{"formula": "ZnSe(100) deposited on SrMg2Bi2(0001)", "xc": "r2SCAN+rVV10", "work per unit area to separate the interface into two free surfaces [J/m²]": 0.825, "shortest nearest-neighbour distance across the interface [Å]": 2.61, "interface dipole [eV]": 0.678}
{"formula": "Ca(110) deposited on InGaSb2(100) [zincblende (110)]", "xc": "r2SCAN+rVV10", "remark": "this method failed a lab check: work of separation", "work per unit area to separate the interface into two free surfaces [J/m²]": 1.87}
{"formula": "RbNdS2(10-11) deposited on Si(110)", "xc": "r2SCAN+rVV10", "work per unit area to separate the interface into two free surfaces [J/m²]": 0.974, "shortest nearest-neighbour distance across the interface [Å]": 2.22, "interface dipole [eV]": -2.55}
{"formula": "CrO2(110) deposited on CoSi2(111)", "xc": "r2SCAN+rVV10", "work per unit area to separate the interface into two free surfaces [J/m²]": 2.99, "shortest nearest-neighbour distance across the interface [Å]": 1.64, "contact potential difference Φ(CrO2) − Φ(CoSi2) [eV]": 1.06}